Simulation summary

r2SCAN ΔSCF on r2SCAN+rVV10 geometries run on adsorbate-free Ta (110) facet, O atom (in C5H12AlO; bonded to C and Al, and to 2 Ta of the surface) of reacted AlMe2(OiPr) (split into C5H12AlO (on Ta) and H (on Ta)), coverage 0.81 per nm² (remark: not checked against measurements; other products may be lower) finished: core-level O 1s binding-energy shift (relative to O bonded to C and Al in gaseous AlMe2(OiPr), after adding the adsorbate-free surface's work function) = 0.28 eV, initial-state part of the O 1s shift (relative to O bonded to C and Al in gaseous AlMe2(OiPr), after adding the adsorbate-free surface's work function) = 3.09 eV, final-state (screening) part of the O 1s shift (relative to O bonded to C and Al in gaseous AlMe2(OiPr), after adding the adsorbate-free surface's work function) = -2.81 eV
HSE06 ΔSCF on r2SCAN geometries run on HfZrO4 (space group Pc), oxygen-site nitrogen complexed with hafnium-site tantalum, polar orthorhombic phase, Hf and Zr in alternate (001) planes, charge -2, on the O site with 2 Hf at 2.13 to 2.25 Å and 2 Zr at 2.13 to 2.26 Å, atom: O with 1 Hf at 2.04 Å, 1 Ta at 2.12 Å, 2 Zr at 2.16 to 2.62 Å, 2 O at 2.49 to 2.56 Å and 1 N at 2.63 Å, 2.1 Å from the defect (remark: such values missed their lab check) finished: ΔEB(O 1s) relative to the same site in the perfect lattice = -0.21 eV, O 1s core-level shift with respect to the site-averaged pristine bulk value = -0.45 eV